DFT results

Formula; System; Method; Wiberg index of the silicon–oxygen bond to the ligand; Wiberg index W_Si–OH
aqueous [Si(H3SiO4)2(OH)2]; "tetrahedral, singlet, ligand bound by 2 O, protonated at O ×6; ligand, in any protonation state: silicate"; ωB97M-V/SMD//B3LYP-D4 with no outer waters; 0.70; 0.77